Simulation summary

compound & system & theory & remark & theoretical average energy of the lowest in-gap majority-spin V d state, referenced to the valence band maximum [eV] & theoretical bottom of the lowest majority-spin V d level in the gap (above the valence band edge) [eV] & theoretical upper edge of the lowest majority-spin V d impurity band in the gap above the valence band edge [eV] & occupation of the lowest majority-spin V d level in the band gap [%] & share on V of the lowest majority-spin V d level in the gap [%] \\
\hline
4H polytype of SiC (P6₃mc) with vanadium substituted for 2.78% of its carbon atoms (1.3×10²¹ dopants per cm³) & neutral dopants in a periodic cell, on a hexagonal site adjacent to 4 Si, pure-host r2SCAN lattice, site symmetry m, spin-orbit coupling excluded & HSE06 on r2SCAN geometries & not checked against measurements; another form is close in energy, and other methods may prefer it & 0.39 & 0.22 & 0.55 & 100 & 49 \\